DFT results

- cubic Y2O3 (Ia-3), Ba on Y's site, on the 8a site with 6 O neighbours at a mean 2.28 Å, in the growth that favours it most, with chemical potentials relative to the elements of -4.62 eV for Ba and -8.04 eV for Y: r²SCAN with HSE06 band edges + a polaron self-interaction correction (remark: not converged with the cell's size; not checked against measurements) formation energy E_f of the defect with charge 0 for a Fermi level at the top of the valence band 2.36 eV
- rutile tin dioxide, interstitial Ni, growth conditions chosen to minimise the dopant's formation energy, Ni chemical potential 0 eV referenced to the element: r²SCAN with HSE06 band edges (remark: a lower state may be missing; the defect may not keep this charge in a larger cell; an unsure finite-size correction; not checked against measurements) formation energy E_f of the defect with charge +4 for a Fermi level at the top of the valence band -4.21 eV
- magnesium aluminate spinel (Fd-3m, cubic), C substituting for Al, best-case growth conditions for incorporation, μ_C = 0 eV and μ_Al = -4.67 eV with the elemental standard states as zero: r²SCAN with HSE06 band edges (remark: not checked against measurements) formation energy E_f of the defect with charge +1 for a Fermi level at the top of the valence band 1.33 eV, formation energy E_f of the defect with charge 0 for a Fermi level at the top of the valence band 5.35 eV, formation energy E_f of the defect with charge -1 for a Fermi level at the top of the valence band 10.41 eV, formation energy with the Fermi level at midgap 4.92 eV
- α-tin monoxide (P4/nmm, tetragonal), Gd substituting for Sn, best-case growth conditions for incorporation, μ_Gd = -5.67 eV and μ_Sn = 0 eV with the elemental standard states as zero: r²SCAN+rVV10 with HSE06 band edges (remark: an unsure finite-size correction; the guest's 4f shell is frozen; not checked against measurements) formation energy E_f of the defect with charge +1 for a Fermi level at the top of the valence band 1.75 eV, formation energy with the Fermi level at midgap 1.89 eV
- α-germanium selenide, P substituting for Se, best-case growth conditions for incorporation, μ_P = -0.06 eV and μ_Se = -0.45 eV with the elemental standard states as zero: r²SCAN+rVV10 with HSE06 band edges (remark: not checked against measurements) formation energy E_f of the defect with charge +1 for a Fermi level at the top of the valence band 1.35 eV, formation energy E_f of the defect with charge -1 for a Fermi level at the top of the valence band 1.13 eV, formation energy with the Fermi level at midgap 0.45 eV
- hexagonal gallium nitride, O substituting for N, best-case growth conditions for incorporation, μ_O = -3.37 eV and μ_N = -1.13 eV with the elemental standard states as zero: r²SCAN with HSE06 band edges + a hydrogenic model with r²SCAN's band mass (remark: not checked against measurements) formation energy E_f of the defect with charge 0 for a Fermi level at the top of the valence band 1.33 eV
- Al7BN8 (Cm), Zr on B's site, an ordered alloy, in the growth that favours it most, with chemical potentials relative to the elements of -1.84 eV for Zr and -0.68 eV for B: r²SCAN with HSE06 band edges (remark: the host itself is unstable; the chemical potentials are unsure; not converged with the cell's size; the defect may not keep this charge in a larger cell; not checked against measurements) formation energy E_f of the defect with charge -2 for a Fermi level at the top of the valence band 10.70 eV, formation energy E_f of the defect with charge -3 for a Fermi level at the top of the valence band 16.15 eV
- indium antimonide-I, interstitial B, growth conditions chosen to minimise the dopant's formation energy, B chemical potential 0 eV referenced to the element: r²SCAN+rVV10 with HSE06 band edges + a hydrogenic model with r²SCAN's band mass (remark: an unsure finite-size correction; a lower state may be missing; not checked against measurements) formation energy E_f of the defect with charge 0 for a Fermi level at the top of the valence band 3.54 eV
- GeSi3 (P-4m2), interstitial Pt, an ordered alloy, in the growth that favours it most, with chemical potentials relative to the elements of -1.38 eV for Pt: r²SCAN with HSE06 band edges (remark: a lower state may be missing; the defect may not keep this charge in a larger cell; not checked against measurements) formation energy E_f of the defect with charge +2 for a Fermi level at the top of the valence band 3.00 eV, formation energy E_f of the defect with charge +1 for a Fermi level at the top of the valence band 2.67 eV
- tetragonal barium titanate (P4mm, tetragonal), Cr substituting for Ti, best-case growth conditions for incorporation, μ_Cr = -2.79 eV and μ_Ti = -6.35 eV with the elemental standard states as zero: r²SCAN with HSE06 band edges (remark: the perfect host is probably unstable at 0 K; not checked against measurements) formation energy E_f of the defect with charge +2 for a Fermi level at the top of the valence band -2.15 eV, formation energy E_f of the defect with charge +1 for a Fermi level at the top of the valence band -0.95 eV, formation energy E_f of the defect with charge 0 for a Fermi level at the top of the valence band 0.54 eV, formation energy E_f of the defect with charge -1 for a Fermi level at the top of the valence band 2.10 eV
- rutile titanium dioxide (P4₂/mnm, tetragonal), interstitial Au, growth conditions chosen to minimise the dopant's formation energy, Au chemical potential 0 eV referenced to the element: r²SCAN with HSE06 band edges (remark: a lower state may be missing; not checked against measurements) formation energy E_f of the defect with charge +4 for a Fermi level at the top of the valence band -2.13 eV, formation energy E_f of the defect with charge +3 for a Fermi level at the top of the valence band -0.94 eV, formation energy E_f of the defect with charge +2 for a Fermi level at the top of the valence band 1.09 eV, formation energy E_f of the defect with charge +1 for a Fermi level at the top of the valence band 2.80 eV, formation energy with the Fermi level at midgap 4.13 eV
- α-aluminum fluoride (R-3c, rhombohedral), interstitial Ru, each chemical potential set to the energy per atom of the pure element: DFT-HSE06 (remark: a lower state may be missing; a hybrid suits this metal reservoir poorly; not checked against measurements) formation energy E_f of the defect with charge -2 for a Fermi level at the top of the valence band 26.95 eV
- beta-silicon nitride, Rh substituting for Si, best-case growth conditions for incorporation, μ_Rh = -0.36 eV and μ_Si = -1.6 eV with the elemental standard states as zero: r²SCAN with HSE06 band edges (remark: not checked against measurements) formation energy E_f of the defect with charge +1 for a Fermi level at the top of the valence band 4.89 eV, formation energy E_f of the defect with charge 0 for a Fermi level at the top of the valence band 6.29 eV, formation energy E_f of the defect with charge -1 for a Fermi level at the top of the valence band 8.71 eV, formation energy E_f of the defect with charge -2 for a Fermi level at the top of the valence band 12.27 eV, formation energy with the Fermi level at midgap 5.83 eV
- β-MoSi2 (P6222), interstitial B, in the growth that favours it most, with chemical potentials relative to the elements of -0.05 eV for B: r²SCAN with HSE06 band edges (remark: an unsure finite-size correction; a lower state may be missing; not checked against measurements) formation energy E_f of the defect with charge +3 for a Fermi level at the top of the valence band 3.01 eV, formation energy with the Fermi level at midgap 3.82 eV
- h-boron nitride (P6₃/mmc, hexagonal), interstitial Mo, growth conditions chosen to minimise the dopant's formation energy, Mo chemical potential 0 eV referenced to the element: r²SCAN+rVV10 with HSE06 band edges (remark: a lower state may be missing; an unsure finite-size correction; not checked against measurements) formation energy E_f of the defect with charge +3 for a Fermi level at the top of the valence band 1.97 eV, formation energy E_f of the defect with charge +2 for a Fermi level at the top of the valence band 1.17 eV
- YAG (Y3Al5O12) (Ia-3d), interstitial Cl, in the growth that favours it most, with chemical potentials relative to the elements of -1.2 eV for Cl: r²SCAN with HSE06 band edges (remark: a lower state may be missing; the guest may have taken a host atom's site; not checked against measurements) formation energy E_f of the defect with charge -1 for a Fermi level at the top of the valence band 9.70 eV, formation energy with the Fermi level at midgap 6.57 eV
- zinc-blende aluminum phosphide (F-43m, cubic), Y substituting for Al, best-case growth conditions for incorporation, μ_Y = -3.71 eV and μ_Al = -1.45 eV with the elemental standard states as zero: r²SCAN with HSE06 band edges (remark: not checked against measurements) formation energy E_f of the defect with charge 0 for a Fermi level at the top of the valence band 2.31 eV, formation energy with the Fermi level at midgap 2.31 eV
- tetragonal PbTiO3 (P4mm), Ru on Ti's site, in the growth that favours it most, with chemical potentials relative to the elements of 0 eV for Ru and -6.58 eV for Ti: r²SCAN with HSE06 band edges (remark: the defect may not keep this charge in a larger cell; not checked against measurements) formation energy E_f of the defect with charge +4 for a Fermi level at the top of the valence band -0.36 eV
- rutile magnesium fluoride (P4₂/mnm, tetragonal), Mo substituting for Mg, each chemical potential set to the energy per atom of the pure element: DFT-HSE06 (remark: a hybrid suits this metal reservoir poorly; not checked against measurements) formation energy E_f of the defect with charge -2 for a Fermi level at the top of the valence band 25.69 eV
- WO3 (P21/c), Zr on W's site, in the growth that favours it most, with chemical potentials relative to the elements of -9.04 eV for Zr and -5.96 eV for W: r²SCAN with HSE06 band edges (remark: not checked against measurements) formation energy E_f of the defect with charge +2 for a Fermi level at the top of the valence band 1.67 eV, formation energy E_f of the defect with charge +1 for a Fermi level at the top of the valence band 2.43 eV, formation energy E_f of the defect with charge -1 for a Fermi level at the top of the valence band 4.97 eV, formation energy E_f of the defect with charge -2 for a Fermi level at the top of the valence band 5.96 eV, formation energy with the Fermi level at midgap 2.85 eV
- ordered Hf₀.₅Zr₀.₅O₂ (P2₁, monoclinic), As substituting for O, ordered alloy, 2a site coordinated by 2 Zr, 1 Hf and 1 O at an average distance of 2.21 Å, under the growth conditions most favorable for this defect, Δμ_As = 0 eV and Δμ_O = -4.18 eV relative to the elemental phases: r²SCAN with HSE06 band edges (remark: an unsure finite-size correction; not checked against measurements) formation energy E_f of the defect with charge +7 for a Fermi level at the top of the valence band -10.96 eV, formation energy E_f of the defect with charge +6 for a Fermi level at the top of the valence band -8.49 eV, formation energy E_f of the defect with charge +5 for a Fermi level at the top of the valence band -7.42 eV, formation energy E_f of the defect with charge +4 for a Fermi level at the top of the valence band -4.69 eV
- B₄C (boron carbide) (Cm, monoclinic), interstitial Ta, growth conditions chosen to minimise the dopant's formation energy, Ta chemical potential -2.03 eV referenced to the element: r²SCAN with HSE06 band edges (remark: a lower state may be missing; not checked against measurements) formation energy E_f of the defect with charge +2 for a Fermi level at the top of the valence band 6.87 eV, formation energy E_f of the defect with charge +1 for a Fermi level at the top of the valence band 7.54 eV, formation energy E_f of the defect with charge 0 for a Fermi level at the top of the valence band 9.89 eV, formation energy E_f of the defect with charge -1 for a Fermi level at the top of the valence band 12.33 eV, formation energy E_f of the defect with charge -3 for a Fermi level at the top of the valence band 18.69 eV, formation energy with the Fermi level at midgap 9.44 eV
- In3AlAs4 (P-43m), Hf on Al's site, an ordered alloy, in the growth that favours it most, with chemical potentials relative to the elements of -1.63 eV for Hf and -0.49 eV for Al: r²SCAN+rVV10 with HSE06 band edges (remark: not checked against measurements) formation energy E_f of the defect with charge +1 for a Fermi level at the top of the valence band 0.74 eV, formation energy with the Fermi level at midgap 1.26 eV
- 2H-tungsten disulfide, P substituting for W, best-case growth conditions for incorporation, μ_P = -0.33 eV and μ_W = -2.43 eV with the elemental standard states as zero: r²SCAN+rVV10 with HSE06 band edges (remark: not checked against measurements) formation energy E_f of the defect with charge +1 for a Fermi level at the top of the valence band 3.30 eV, formation energy E_f of the defect with charge 0 for a Fermi level at the top of the valence band 3.23 eV, formation energy E_f of the defect with charge -1 for a Fermi level at the top of the valence band 3.63 eV, formation energy with the Fermi level at midgap 2.84 eV
- rutile GeO2 (P42/mnm), interstitial W, in the growth that favours it most, with chemical potentials relative to the elements of -1.15 eV for W: r²SCAN with HSE06 band edges (remark: a lower state may be missing; not checked against measurements) formation energy E_f of the defect with charge +2 for a Fermi level at the top of the valence band 1.99 eV
- 4H-silicon carbide (P6₃mc, hexagonal), interstitial Mo, growth conditions chosen to minimise the dopant's formation energy, Mo chemical potential -0.3 eV referenced to the element: r²SCAN with HSE06 band edges (remark: a lower state may be missing; not checked against measurements) formation energy E_f of the defect with charge +2 for a Fermi level at the top of the valence band 6.00 eV, formation energy E_f of the defect with charge +1 for a Fermi level at the top of the valence band 7.04 eV, formation energy E_f of the defect with charge 0 for a Fermi level at the top of the valence band 9.02 eV, formation energy with the Fermi level at midgap 8.61 eV
- Cu2O (Pn-3m), Cd on Cu's site, in the growth that favours it most, with chemical potentials relative to the elements of -0.95 eV for Cd and 0 eV for Cu: r²SCAN with HSE06 band edges (remark: not converged with the cell's size; not checked against measurements) formation energy E_f of the defect with charge +1 for a Fermi level at the top of the valence band 0.33 eV, formation energy E_f of the defect with charge 0 for a Fermi level at the top of the valence band 1.57 eV, formation energy E_f of the defect with charge -1 for a Fermi level at the top of the valence band 3.35 eV, formation energy with the Fermi level at midgap 1.34 eV
- wurtzite beryllium oxide, interstitial F, growth conditions chosen to minimise the dopant's formation energy, F chemical potential -2.83 eV referenced to the element: r²SCAN with HSE06 band edges (remark: a lower state may be missing; not checked against measurements) formation energy E_f of the defect with charge +1 for a Fermi level at the top of the valence band 3.06 eV, formation energy E_f of the defect with charge 0 for a Fermi level at the top of the valence band 6.53 eV, formation energy E_f of the defect with charge -1 for a Fermi level at the top of the valence band 9.68 eV, formation energy with the Fermi level at midgap 4.90 eV
- wurtzite AlN (P63mc), Nb on Al's site, with the pure elements as reservoirs: DFT-HSE06 (remark: a hybrid suits this metal reservoir poorly; not checked against measurements) formation energy E_f of the defect with charge -2 for a Fermi level at the top of the valence band 14.52 eV
- wurtzite cadmium sulfide, interstitial Ru, growth conditions chosen to minimise the dopant's formation energy, Ru chemical potential 0 eV referenced to the element: r²SCAN+rVV10 with HSE06 band edges (remark: a lower state may be missing; the defect may not keep this charge in a larger cell; an unsure finite-size correction; not checked against measurements) formation energy E_f of the defect with charge +4 for a Fermi level at the top of the valence band 1.32 eV
- MgO (magnesium oxide) (Fm-3m, cubic), Gd substituting for Mg, best-case growth conditions for incorporation, μ_Gd = -0.45 eV and μ_Mg = 0 eV with the elemental standard states as zero: r²SCAN with HSE06 band edges + a polaron self-interaction correction (remark: the guest's 4f shell is frozen; not checked against measurements) formation energy E_f of the defect with charge 0 for a Fermi level at the top of the valence band 3.59 eV
- ordered InAs₀.₂₅P₀.₇₅ (P-43m, cubic), Si substituting for P, ordered structure, atoms exchanged with the bulk elements: DFT-HSE06 (remark: not converged with the cell's size; not checked against measurements) formation energy E_f of the defect with charge 0 for a Fermi level at the top of the valence band 2.29 eV